{"compound": "solid CH3BCl5NSi (SMILES CN(B(Cl)Cl)[Si](Cl)(Cl)Cl)", "system": "molecular crystal, space group P21/m, 2 formula units per primitive cell", "method": "rev-vdW-DF2", "shortest intermolecular Cl-H contact [Å]": 2.92}